LAK on r²SCAN geometries gives a Ga atom (bonded to 4 O; 3.76 Å from the defect) at interstitial H (charge -1; as H on metal; nearest metals Zn at 1.7 Å, In at 1.8 Å, In at 2.6 Å, In at 3.3 Å and Ga at 3.7 Å) in amorphous In-Ga-Zn-O (In:Ga:Zn = 3:2:1) (remark: such values missed their lab check; a learned potential made the glass; usually not the lowest form at this charge) a ⁷¹Ga quadrupolar coupling constant C_Q of 13.2 MHz.
r²SCAN with HSE06 band edges + a polaron self-interaction correction gives Li substituting for Al in YAG (YAG) (Ia-3d) (on the 24d site with 4 O neighbours at a mean 1.77 Å) (remark: such peaks were too low in GaN) a free-to-bound emission peak (radiative electron capture, initial q = -1) of 2.80 eV.
DD-PBE0 on HSE06 geometries predicts that B on In's site next to interstitial H in zinc-blende InP (F-43m) (charge 0, spin 1/2, about C3v symmetry, nucleus: P with 4 In at 2.55 to 2.56 Å, 4.02 Å from the atom with the most spin, mean of 3 alike) (remark: this charge is never the stable one; the isotropic part lacks core polarization) has an isotropic hfcc a(³¹P) of 35.0 MHz and an anisotropic part of the ³¹P hyperfine tensor, (A∥ − a_iso)/2 of 8.29 MHz.
HSE06 hybrid DFT gives the nitrogen vacancy with an added hydrogen atom near the interface of Si3N4 deposited on the polar faces of Al0.25Ga0.75N (1.4 Å into the Al0.25Ga0.75N from interface 1, the metal face, (0001), of Al0.25Ga0.75N against Si3N4) (remark: one site in one model; the passivant doesn't stay bonded at the defect; its depth differs with its charge; this method missed its lab check) an isotropic Ga-69 hyperfine coupling constant of the atom with the largest spin density, charge state +1 of 2272.6 MHz.
RPBE predicts that Al on the Si site at the (114)[1-10] symmetric tilt grain boundary in C11b MoSi2 (one solute atom per 0.81 nm²) (remark: not checked against measurements) has a solute binding energy at the most stable site relative to a substitutional site in bulk MoSi2, negative if bound of -0.08 eV.
LAK on r²SCAN geometries gives a Ga atom (neighbours O at 1.84, 1.87 and 1.92 Å; H at 1.54 Å; nearest metal Ga at 3.06 Å; 1.54 Å from the defect) at an O vacancy holding two H (charge 0; as two H on metals; the missing O was bonded to 1 Ga and 3 Zn; nearest metals Zn at 2.0 Å, Ga at 2.2 Å, Zn at 2.3 Å, Zn at 2.3 Å and Ga at 3.3 Å) in amorphous gallium zinc oxide with an atomic Ga:Zn ratio of 1:2 (remark: such values missed their lab check; a learned potential made the glass) a ⁷¹Ga quadrupolar coupling constant C_Q of -20.6 MHz and an EFG asymmetry parameter η of 0.69.
HSE06 on r²SCAN geometries gives substitutional Cu on the Ga site at the Ga core of a Lomer dislocation in cubic gallium phosphide (GaP) (F-43m) (Burgers vector 1/2⟨110⟩, line along ⟨110⟩, glide plane (001), core structure: 5/7 ring, one defect per 15.4 Å of line) (remark: not checked against measurements; includes the potential of a charged line, which depends on the cell; the crystal between the cell's cores is strongly sheared) a charge transition level ε(+1/-1) at the dislocation core, relative to the bulk VBM of 0.90 eV and a charge transition level ε(-1/-2) at the dislocation core, relative to the bulk VBM of 1.13 eV.
HSE06 hybrid DFT gives Ni on Zn's site in MgZn7Se8 (F-43m) (an ordered alloy, on the 24g site with 4 Se neighbours at a mean 2.46 Å) (remark: less sure for a partly filled d or f shell; the host's gap may be too narrow; this method missed its lab check) a (0/−1) defect level above the top of the valence band of 1.89 eV and a (0/−1) defect level below the bottom of the conduction band of 0.61 eV.
r²SCAN on r²SCAN+rVV10 geometries predicts that the reaction Ga-O + CH3OH → Ga-OCH3 + H-O of one molecule with one Ga-O bond in a-InGaZnO4 (at one 1.91 Å bond picked for a low transition state, with the attacked Ga bonded to 5 O, and the leaving O to 2 Ga and 1 In at angles of 104° and 105° to the bond) (remark: not checked against measurements; a learned potential made the glass; other bonds change too; the search is unsure in glasses with a metal) has an energy of the pre-reaction complex relative to the gas-phase molecule and the bare glass of 0.92 eV.
B3LYP-D4/C-PCM with no outer waters predicts that [Cr(SO4)2(H2O)4]⁻ in aqueous solution (octahedral, quartet, ligand bound by 2 sulfuryl O; ligand, in any protonation state: sulfate) has a r(O–H) for the most positive H of 0.972 Å, an E_ZPE of 362.2 kJ mol⁻¹ and a coordination number of chromium of 6.
HSE06 on r²SCAN geometries gives a Zn atom (with a share of the trapped electrons; neighbours O at 2.00, 2.05 and 2.12 Å; nearest metal Zn at 2.61 Å; 1.41 Å from the defect) at an O vacancy (charge 0; the missing O was bonded to 1 Ga and 3 Zn; nearest metals Zn at 1.4 Å, Zn at 1.8 Å, Zn at 1.9 Å, Ga at 3.0 Å and Zn at 3.4 Å) in amorphous Ga-Zn oxide (Ga:Zn = 1:5) (remark: such values missed their lab check; a learned potential made the glass; includes a lasting rearrangement of the glass) a C_Q(⁶⁷Zn) of -14.8 MHz and an EFG asymmetry parameter η of 0.38.
HSE06 hybrid DFT gives Os substituting for Si in beta-silicon nitride (P63/m) (charge -1, spin 1/2, about Cs symmetry, nucleus: Si with 4 N at 1.68 to 1.76 Å, 2.97 Å from the atom with the most spin, mean of 2 alike) (remark: the isotropic part lacks core polarization) a ²⁹Si principal hyperfine coupling constant (smallest in magnitude) of -22.4 MHz, a median-magnitude eigenvalue of A(²⁹Si) of -23.1 MHz and a largest-magnitude principal value of the ²⁹Si hyperfine tensor of -26.5 MHz.
HSE06 hybrid DFT predicts that O-site C with added H close to the a-Al2O3/a-InGaZnO4 interface (6.3 Å into the amorphous InGaZnO4 from interface 2) (remark: one site in one model; shallow levels aren't counted; the passivant doesn't stay bonded at the defect; the defect moves or rebonds away from this site; its depth differs with its charge) has a Fermi-level-independent charge state in the band gap of amorphous InGaZnO4 of 7 e.
rev-vdW-DF2//r²SCAN+rVV10 gives the reaction CBr4(g) → CBr3* + Br* (dissociative adsorption; CBr3 goes to the As atom and Br to the In atom) at a threefold atom at the trench's edge and the dimer atom that it bears (bare In and bare As) on InAs(001)-β2(2×4), clean (2.96 nm² cell) (remark: not checked against measurements) an adsorption energy before reaction (negative if bound) of -0.73 eV and a reaction energy ΔE, separated reactants → product of -2.20 eV.
r²SCAN+rVV10 predicts that tetragonal P42/nmc Hf0.5Zr0.5O2 with Sc and V substituting 9.38% and 9.38% of the cations, respectively (stress-free, one quasi-random Hf13Zr13Sc3V3O64 cell) (remark: not checked against measurements) has a short lattice constant of the pseudocubic cell of 5.030 Å, an intermediate-length cell edge in the pseudocubic setting of 5.078 Å and a longest pseudocubic axis of 5.195 Å.
r²SCAN+rVV10 predicts that the previously adsorbate-free (110) face of GaAs loaded with 0.7 HBr per square nanometer (1.35 nm² cell) (remark: from a provisional projection) has a ⟨ICOHP⟩ of Br–Ga bonds, added Br bound to 1 Ga of -5.96 eV and an ICOBI-derived mean bond order of Br–Ga bonds formed by added Br having 1 Ga in the first coordination shell of 0.90.
rev-vdW-DF2 predicts that the reaction Rh(CH2CHCHCH2)* → Rh(CH2CHCHCH)* + H* on Rh(100) (remark: this method missed its lab check) has a forward barrier Ea,fwd, referenced to the adsorbed reactant of 0.46 eV.
transition-state theory with Eckart tunneling on PW6B95-D3(BJ)//ωB97X-D3(BJ) gives Al(CH3)2Cl + BBr3 → Al(CH3)BrCl + BBr2CH3 (gas-phase ligand exchange) (remark: not checked against measurements) a common logarithm of the high-pressure limiting rate coefficient in cm³ molecule⁻¹ s⁻¹ at 100 °C of -17.0, a common logarithm of the high-pressure limiting rate coefficient in cm³ molecule⁻¹ s⁻¹ at 200 °C of -16.6, a common logarithm of the high-pressure limiting rate coefficient in cm³ molecule⁻¹ s⁻¹ at 300 °C of -16.4 and a common logarithm of the high-pressure limiting rate coefficient in cm³ molecule⁻¹ s⁻¹ at 400 °C of -16.1.
DFT (PBEsol) predicts that Hf impurity at the fcc-Cu Σ13(320)[001] STGB (one solute atom per 0.69 nm²) (remark: only its sign in r2SCAN was checked against measurements) has a Δ(2γ_int) per solute atom in the Rice-Wang model, solute at its most stable site on either fracture surface (negative = embrittling) of 0.84 eV.
r²SCAN+rVV10 on r²SCAN geometries predicts that the recoil ejection of HfF from the surface of reconstructed m-HfO2(001) (initially bare) with 0.9 per nm² of O→2 F substitutions (kick along the outward normal to the group HfF as a whole with ligands that it shared with its neighbours, which has 5 Hf-O and 1 F-Hf bonds to the surface and whose Hf lies 1.20 Å below the highest atom, 1.06 nm² cell at 0 K) (remark: not checked against measurements) has a single-point removal energy of neutral HfF with no geometry optimization of 22.77 eV.
r2SCAN meta-GGA gives Ag on Ga's site in beta-Ga2O3 (C2/m) (charge -2, on the Ga site with 6 O at 1.94 to 2.07 Å) a Bader atomic charge at a single O site (distance to defect centre: 2.2 Å) of -1.27 e, an O Bader charge averaged over 2 atoms located 2.3 Å from the center of the defect of -1.27 e, a Bader atomic charge at a single O site (distance to defect centre: 2.4 Å) of -1.29 e, an O Bader charge averaged over 2 atoms located 2.5 Å from the center of the defect of -1.29 e, a Ga Bader charge averaged over 2 atoms located 3.0 Å from the center of the defect of 1.88 e and a Bader atomic charge at a single O site (distance to defect centre: 3.0 Å) of -1.29 e.
DD-r²SCAN gives Co substituting for Ti in anatase titanium dioxide (net spin 1 μB at charge 0 and 2 μB at charge -1, in a metastable form at charge -1) (remark: the same atoms are lower as another defect; a lower electronic state was found; the host also self-traps holes; such values missed their lab check) an Eem for hole capture at q = -1 (vertical, if radiative) of 0.64 eV and a vertical photoionization energy for hole emission from charge state 0 of 2.59 eV.
optB86b-vdW gives a bilayer of BiTeBr (Te-Bi-Br from the bottom) sliding from AbC AbC to AbC BcA stacking (sites lettered from the bottom, anions in capitals) (remark: not checked against measurements; sensitive to the choice of valence shells) an interlayer binding energy in AbC AbC stacking of 17.19 meV Å⁻², a barrier for layer sliding away from the AbC AbC registry of 24.94 meV per unit cell, an area-normalized sliding barrier from AbC AbC stacking of 1.583 meV Å⁻², a sliding activation energy out of AbC BcA stacking of 15.61 meV per unit cell and a peak interlayer shear stress out of AbC AbC stacking of 313 MPa.
optB88-vdW//rev-vdW-DF2 predicts that the reaction Ta(HF)(NH)* → Ta(NH)* + HF* on N-terminated ε-TaN(10-11) (remark: the same calculation in rev-vdW-DF2 missed its lab check; freeing the products takes more than this barrier; a reactant or product has no intact minimum; further bonds break past the saddle) has a forward barrier Ea,fwd, referenced to the adsorbed reactant of 0.09 eV.